First-principles data

compound; space group; theory; formation enthalpy [eV per atom]
La2O2Te (lanthanum oxytelluride); I4/mmm; LDA; -3.2
tetragonal sodium tetrathiophosphate; P-421c; r2SCAN+D4; -1.1